Computed values

surface-hydroxylated m-HfO2(-111) (2.3 OH_t and 2.3 OH_br per nm²), surface Hf atom (bonded to 6 O, and to N of the adsorbate; 1.8 Å below the adsorbate-free surface's top heavy atom) beside the adsorbed product of the step O-Hf(NEtMe)3* → O-HfH(NEtMe)2* + MeN=CHMe (earlier: Hf(NEtMe)4 binds at O-H and loses NEtMe as HNEtMe), coverage 0.76 per nm² by HSE06 ΔSCF on r2SCAN+rVV10 geometries (remark: its lab check passed, but had no case like this; its calibration, in a metal, may not carry over; the product may have lower forms; less sure for a transition metal in a compound) → Hf 4f7/2 XPS peak position on a binding-energy scale zeroed at the adsorbate-free surface's vacuum level and calibrated with one measured line 21.37 eV